Simulation summary

Task: estimate the AM05 result for ZrTa2Al4 [I4/mmm] (remark: doubtful: the average over energy may be far from the value at the Fermi level itself, and can even change the other way).
Answer: D(E) averaged from about 0.2 eV below to about 0.2 eV above EF 0.318 states/eV per atom

Task: estimate the optPBE-vdW result for Mn2CoIn [F-43m] (-0.5% biaxial strain in the (111) plane) (remark: not the ground state).
Answer: D(E) averaged from about 0.2 eV below to about 0.2 eV above EF 0.749 states/eV per atom, average band velocity magnitude at EF 2.971 10⁵ m/s, spin polarisation near the Fermi level -32.92 %, max. atomic spin moment ms 3.404 μ_B, energy relative to the unstrained structure 0.582 meV atom⁻¹ and average of the two in-plane principal stresses (tension taken as positive) -1.014 GPa